DFT results

Task: estimate the r2SCAN+rVV10 result for a surface Si atom (bonded to 4 O, and to O of the adsorbate; 1.5 Å below the adsorbate-free surface's top heavy atom) beside intact adsorbed iPrOH on dehydrated amorphous SiO<sub>2</sub> with strained, exposed Si sites and 1.4 free OH/nm² (areal coverage of 0.69 per square nanometer) (remark: one small patch, and a learned potential made the glass; the surface is metastable, as it has a lower form; at best metastable, as a reacted form is lower).
Answer: shortest bond length Si-O 1.68 Å, longest bond length Si-O 1.74 Å and bond length Si-O (to the adsorbate) 1.82 Å